hexagonal La2Mn3Cu9As7 (space group P-6) was studied in r²SCAN, where its mean La Bader volume equals 20.9 Å3, its mean Mn Bader volume equals 12.4 Å3, its mean Cu Bader volume equals 13.0 Å3 and its mean As Bader volume equals 20.9 Å3.

trigonal BaSr2Sb2 (space group P-3m1) was studied in r²SCAN+rVV10, where its mean Ba Bader volume equals 31.9 Å3, its mean Sr Bader volume equals 24.0 Å3 and its mean Sb Bader volume equals 65.2 Å3.